First-principles data

HSE06 predicts that roterbärite (BiCuPdSe<sub>3</sub>) has a calculated direct gap E<sub>g</sub>^dir of 1.06 eV and a calculated band-gap energy (incl. SOC) of 0.83 eV.